Ti₅CN₄ (#166), -3% (112̄0) biaxial strain, out-of-plane dimension fixed; PET-OMat-S (machine-learned potential); strain energy 37.73 meV/atom; average in-plane stress (tensile positive) -22.13 GPa
La₂ScAlO₆ (#148), -1% equibiaxial strain in (0001); GGA-PBEsol; strain energy 3.037 meV/atom; average in-plane stress (tensile positive) -3.850 GPa